First-principles data

According to r2SCAN+rVV10, the L21 InCu₂Tb(111) surface has a surface formation energy of 1.60 J/m².
At the r2SCAN level, Ga₂IrSi₂ (C2/m) shows a formation energy per atom of -0.24 eV per atom.